Calculations on the (110) surface of Ag2GaAlTe4 [I-4] (ending in Te over AgAl, from the bulk band edges) with r²SCAN+rVV10 yield an electron affinity of 4.08 eV.
With HSE06, we obtain for a (10-12)-oriented surface of AlSiSe3 [P-31m] (top layer half a plane of Se, then half a plane of Se, AlSi, half a plane of Se and 2 Se, from the bulk band edges) an electron affinity of 3.88 eV.